Computed values

Pd [Fm-3m], (001) surface, 11.6 Å film
functional: PW91
DOS within ~0.2 eV of E_F: 2.099 states/eV per atom

Al3InSb3As [#160]
functional: DFT-PBE
E_f: -0.19 eV per atom

ZrSnS2Se2, V_{S}[0] in a sheet, 36-site supercell, all Δμ = 0 relative to the elemental phases
functional: DFT-r2SCAN
remark: doubtful: it includes the strain energy of another functional's geometry
formation energy E_f: 1.03 eV

GdYPt2Bi2 intermetallic [#160], Lu_{Y}, 1/4 substitution
functional: DFT-PBEsol
net magnetic moment of the simulation cell (spin only): 28.04 Bohr magnetons
largest on-site spin moment: 6.815 Bohr magnetons

Co3Ni2Si10 (cobalt nickel silicide) [#12], (001) slab, 8.0 Å thick
functional: DFT (LDA)
DOS within ~0.2 eV of E_F: 0.490 states/eV per atom

BiSbSeTe2 [#160], 2D form, number of layers: 2
functional: HSE06@PBE
remark: doubtful
electron affinity χ: 4.42 eV

BeCdZnSe3 (beryllium cadmium zinc selenide) [#156], (11-20) slab, 4.0 Å thick
functional: DFT-r2SCAN
nearest-neighbor distance averaged over all atoms: 2.299 Å
extent of the slab's atomic coordinates along the surface normal: 2.848 Å
shortest interatomic distance: 2.136 Å

TaC, (001) film, about 9 Å thick, with Zr for the outermost Ta
functional: DFT-PBEsol
nearest-neighbor distance averaged over all atoms: 2.214 Å
vertical distance between the top and bottom atoms: 6.757 Å
distance from a substituted site to the nearest host atom in the film: 2.207 Å

YSc2N3 (yttrium scandium nitride) [#10], Y_{Sc}[0] (site 1 of 3), supercell size: 24 atoms
functional: DFT-r2SCAN
average outward displacement of the defect's nearest neighbors: 0.060 Å
largest displacement of a host atom: 0.068 Å

B2 RuZr [Pm-3m], (110) surface, 13.7 Å film
functional: DFT-PBE
remark: doubtful: it includes the strain energy of another functional's geometry
surface energy σ: 2.04 J m-2

W [Im-3m], neutral W vacancy, 32-atom cell, from the pure elements
functional: EAM (force field)
formation energy E_f: 3.49 eV
expt.: W (Im-3m): vacancy formation energy = 4 eV (positron annihilation)

Cs3HF2 [#71]
functional: DFT-PBEsol
atomic volume: 27.5 Å3/atom